Computed values

At the DFT (PBEsol) level, a film, in (11$\bar{2}$0) orientation, of ThPb (thickness ~9 Å, Ge replacing the outermost Pb atoms) shows a density of states within about 0.2 eV of the Fermi level of 0.819 states/eV per atom.

According to PW91, the (11-20) surface of TaVC (P3m1) (4.5 Å film) has a density of states within about 0.2 eV of the Fermi level of 0.934 states/eV per atom.

According to r2SCAN+rVV10, a (100)-oriented surface of AgAl$_{5}$ (No. 12) (film thickness 21.0 Å) (remark: doubtful) has a density of states within about 0.2 eV of the Fermi level of 0.361 states/eV per atom.

At the DFT (PBEsol) level, Al$_{2}$Cu (No. 10) shows a density of states within about 0.2 eV of the Fermi level of 0.281 states/eV per atom.

At the vdW-DF level, the (11-20) surface of MoSiC2 (P3m1) (4.7 Å film) shows a density of states within about 0.2 eV of the Fermi level of 0.479 states/eV per atom.

According to DFT (PBEsol), a film, in (100) orientation, of WGeSi (thickness ~8 Å, Ta replacing the outermost Ge atoms) has a density of states within about 0.2 eV of the Fermi level of 0.698 states/eV per atom.

At the DFT (PBE) level, a (001)-oriented surface of FeB-type YNi (film thickness 5.4 Å) shows a density of states within about 0.2 eV of the Fermi level of 0.584 states/eV per atom.

According to DFT (PBE), a (001)-oriented surface of Zr$_{2}$TiN$_{3}$ (No. 139) (film thickness 6.8 Å) has a density of states within about 0.2 eV of the Fermi level of 0.429 states/eV per atom.

According to BLYP, a (010)-oriented surface of C54 TiSi$_{2}$ (No. 70) (film thickness 10.2 Å) has a density of states within about 0.2 eV of the Fermi level of 0.570 states/eV per atom.

At the WC level, a film, in (10$\bar{1}$0) orientation, of Sc$_{2}$Pb (thickness ~9 Å, Hf replacing the outermost Sc atoms) shows a density of states within about 0.2 eV of the Fermi level of 1.536 states/eV per atom.

At the DFT (PBEsol) level, the (100) surface of Sn2CGe (Pmn21) (5.8 Å film) shows a density of states within about 0.2 eV of the Fermi level of 0.644 states/eV per atom.

At the DFT (PBEsol) level, a (001)-oriented surface of TiIrSi$_{2}$ (No. 11) (film thickness 18.1 Å) shows a density of states within about 0.2 eV of the Fermi level of 0.555 states/eV per atom.

According to r2SCAN+rVV10, C40 NbSi2 (P6222) has a density of states within about 0.2 eV of the Fermi level of 0.327 states/eV per atom.

According to DFT (PBEsol), the (100) surface of Pd2Au3 (C2/m) (8.1 Å film) (remark: doubtful) has a density of states within about 0.2 eV of the Fermi level of 0.579 states/eV per atom.

At the DFT (PBEsol) level, a (110)-oriented surface of B2 RuAl (film thickness 10.5 Å) shows a density of states within about 0.2 eV of the Fermi level of 0.967 states/eV per atom.

According to DFT (PBE), the (001) surface of Pd (Fm-3m) (7.7 Å film) has a density of states within about 0.2 eV of the Fermi level of 2.059 states/eV per atom.

At the PBE+D3(BJ) level, a 2D sheet of 3R-Ta$_{2}$CS$_{2}$ (1L nanosheet) shows a density of states within about 0.2 eV of the Fermi level of 0.266 states/eV per atom.

According to PW91, KCoMnAs2 (I-4m2) (remark: doubtful) has a density of states within about 0.2 eV of the Fermi level of 0.324 states/eV per atom, a spin polarisation near the Fermi level of -20.09 % and a largest spin moment on one atom of 2.345 μB.

At the DFT (PBEsol) level, NbW$_{2}$CrP$_{2}$ (No. 99) shows a density of states within about 0.2 eV of the Fermi level of 0.544 states/eV per atom.

According to DFT (PBE), a (100)-oriented surface of WMo (No. 65) (film thickness 9.4 Å) has a density of states within about 0.2 eV of the Fermi level of 0.976 states/eV per atom.

At the DFT-LDA level, a (010)-oriented surface of h-TiAl$_{2}$ (film thickness 6.0 Å) shows a density of states within about 0.2 eV of the Fermi level of 0.433 states/eV per atom.

At the optB88-vdW level, a 2D sheet of AgSb$_{2}$AlSe$_{5}$ (No. 156) (2L) shows a density of states within about 0.2 eV of the Fermi level of 0.204 states/eV per atom.

According to DFT (PBEsol), a (010)-oriented surface of orthorhombic PtSi (No. 62) (film thickness 5.4 Å) (remark: doubtful) has a density of states within about 0.2 eV of the Fermi level of 0.394 states/eV per atom.

At the r2SCAN meta-GGA level, a (110)-oriented surface of C49 ZrSi$_{2}$ (film thickness 3.6 Å) (remark: doubtful) shows a density of states within about 0.2 eV of the Fermi level of 0.590 states/eV per atom.

At the DFT (PBE) level, Li$_{3}$As (No. 221) shows a density of states within about 0.2 eV of the Fermi level of 0.458 states/eV per atom.

According to PBE+D3(BJ), a 2D sheet of PdTa$_{2}$S$_{3}$Se$_{3}$ (No. 8) (2L) has a density of states within about 0.2 eV of the Fermi level of 0.145 states/eV per atom.

According to r2SCAN meta-GGA, a (11$\bar{2}$0)-oriented surface of PtNiAl$_{3}$ (No. 156) (film thickness 6.2 Å) has a density of states within about 0.2 eV of the Fermi level of 0.357 states/eV per atom.

According to PBE+rVV10L, a 2D sheet of NbSeTe (No. 186) (3L) has a density of states within about 0.2 eV of the Fermi level of 1.022 states/eV per atom.

At the DFT-LDA level, BaAu$_{2}$ (No. 191) (remark: doubtful) shows a density of states within about 0.2 eV of the Fermi level of 0.308 states/eV per atom.

At the DFT (PBE) level, ScVC$_{2}$ (No. 166) shows a density of states within about 0.2 eV of the Fermi level of 0.219 states/eV per atom and a mean Fermi velocity of 4.064 10⁵ m/s.

At the DFT (PBE) level, ZrTaC$_{2}$ (No. 123) shows a density of states within about 0.2 eV of the Fermi level of 0.288 states/eV per atom.

According to r2SCAN meta-GGA, Ni$_{2}$InSb (No. 31) has a density of states within about 0.2 eV of the Fermi level of 0.350 states/eV per atom.